Calculated properties

formula & symmetry & case & method & remark & result \\
\hline
alpha-cristobalite SiO2 (101) surface carrying 4.9 × 10¹⁴ single silanols/cm² & - & band of the antisymmetric C-H stretch of CH3 bonded to O (6 modes per cell) at the reacting site before the step O-Hf(OMe)3* + H2O → O-Hf(OH)(OMe)2* + MeOH (earlier: Hf(OMe)4 monomer binds at O-H and loses OMe as MeOH), 1.6 nm² surface cell & PBEsol & such values missed their lab check in r2SCAN+rVV10 & intensity-weighted band center in the harmonic approximation 2988 cm^-1 \\
4H-SiC(0001), with one OH on each top Si atom & - & band of the O-H stretch of hydrogen-bonded OH bonded to Si (9 modes per cell) at the reacting site before the step O-H* + MoO2Cl2 → O-MoO2Cl* + HCl, 1.0 nm² cell & PBEsol & an idealized termination & intensity-weighted band center in the harmonic approximation 3459 cm^-1 \\
β-Si3N4(0001) surface terminated with 6.0 NH2 and 6.0 NH per nm² & - & band of the antisymmetric N-H stretch of NH2 bonded to Si (one mode per cell) at the reacting site before the step N-H* + N-Hf(NH2)3* → (N)2Hf(NH2)2* + NH3 (earlier: HfCl4 binds at N-H and loses Cl as HCl, then NH3 replaces the grafted group's Cl with NH2, releasing HCl (three times)), 1.5 nm² surface cell & rev-vdW-DF2 & such values missed their lab check in r2SCAN+rVV10 & vibrational frequency in the harmonic approximation 3467 cm^-1 \\
(110)-oriented silicon with hydrogen surface termination outside the reaction site & - & band of the symmetric Sn-Cl stretch of Cl bonded to Sn (mixed with the motion of the slab's own bonds; 2 modes per cell) at the reacting site after the step SnCl4(g) → SnCl3* + Cl* (at two bonded surface atoms (bare Si and bare Si)), 1.3 nm² surface cell & PBEsol & the product may have lower forms; less sure, as it couples to atoms that were held & intensity-weighted band center in the harmonic approximation 343 cm^-1 \\
amorphous InGaZnO4 with a surface OH density of 6.9 nm⁻² & - & band of the symmetric Si-Cl stretch of Cl bonded to Si (mixed with the skeletal bend at Si bonded to Cl, two O and Si; one mode per cell) at the reacting site after the step O-H* + O-Si(SiCl3)Cl2* → (O)2Si(SiCl3)Cl* + HCl (earlier: Si2Cl6 binds at O-H and loses Cl as HCl; SiCl3 = trichlorosilyl), 1.2 nm² surface cell & r2SCAN+rVV10 & such values missed their lab check in r2SCAN+rVV10; one small patch, and a learned potential made the glass; the product may have lower forms; less sure, as it couples to atoms that were held & vibrational frequency in the harmonic approximation 426 cm^-1; ν̃_harm with H replaced by ²H 434 cm^-1 \\
hydroxylated m-HfO2(-111) (2.3 terminal OH and 2.3 μ-OH per nm²) & - & band of the O-H stretch of hydrogen-bonded OH bonded to two Hf (2 modes per cell) at the reacting site before the step O-H* + MoOCl4 → O-MoOCl3* + HCl, 1.3 nm² surface cell & PBEsol & such values missed their lab check in r2SCAN+rVV10; other bonds also changed, which the equation doesn't show & intensity-weighted band center in the harmonic approximation 2684 cm^-1 \\
wurtzite GaN & P63mc, No. 186 & cadmium atom occupying a gallium lattice site complexed with a silicon atom occupying a gallium lattice site, charge 0, C1 symmetry, local vibrational mode: the 5th highest of 10 found about its light atoms, mostly of atoms other than the defect's Si, in a phonon gap & r2SCAN & its lab check passed, but had no case like this; the defect has a further local mode, which wasn't calculated & vibrational frequency in the harmonic approximation 523 cm^-1 \\
wurtzite AlN & P63mc, No. 186 & yttrium atom occupying an aluminum lattice site complexed with a nitrogen self-interstitial, charge -1, Cs symmetry, local vibrational mode: the highest of 2 & HSE06 at r2SCAN's lattice & - & vibrational frequency in the harmonic approximation 1175 cm^-1 \\
clean β-Ga2O3(010) surface & - & band of the rock of CH3 bonded to Si (mixed with the antisymmetric Si-C stretch of CH3 bonded to Si; the 3rd highest in wavenumber of 3 such; 2 modes per cell) at the reacting site after the step SiMe3(NMe2) → SiMe3* + NMe2*, 1.4 nm² surface cell & r2SCAN+rVV10 & such values missed their lab check in r2SCAN+rVV10; the product may have lower forms & intensity-weighted band center in the harmonic approximation 677 cm^-1; ν̃_harm with H replaced by ²H 522 cm^-1 \\
bare Ru(0001) & - & band of the bend of CH bonded to two C and Ru (mixed with the C-C stretch of CH bonded to two C and Ru; the 3rd highest in wavenumber of 7 such; one mode per cell) at the reacting site after the step C5H5* → C5H4* + H* (earlier: Cp is adsorbed alone), 1.0 nm² cell & PBEsol & such values missed their lab check in r2SCAN+rVV10; the product may have lower forms & vibrational frequency in the harmonic approximation 1018 cm^-1 \\
quartz-type GeO2 & - & germanium vacancy complexed with an interstitial hydrogen atom, charge 0, C1 symmetry, local vibrational mode: the 3rd highest of 4, in a phonon gap & HSE06 at r2SCAN's lattice & its lab check passed, but had no case like this; may lie within the host's longitudinal optical band & vibrational frequency in the harmonic approximation 649 cm^-1 \\
bare Rh(111) surface & - & band of the symmetric Rh-O stretch of O bonded to three Rh (2 modes per cell) at the reacting site after the step O2 → O* + O* (O2 dissociates at its O-O bond), 1.0 nm² surface cell & r2SCAN+rVV10 & such values missed their lab check in r2SCAN+rVV10; the product may have lower forms & intensity-weighted band center in the harmonic approximation 539 cm^-1 \\
bare Mo(110) surface & - & band of the rock of CH3 bonded to C (mixed with the symmetric N-C stretch of CH bonded to two C and N; the 5th highest in wavenumber of 8 such; one mode per cell) at the reacting site after the step SiH3(NiPr2) → SiH3* + NiPr2*, 1.1 nm² surface cell & rev-vdW-DF2 & such values missed their lab check in r2SCAN+rVV10; the product may have lower forms & vibrational frequency in the harmonic approximation 637 cm^-1 \\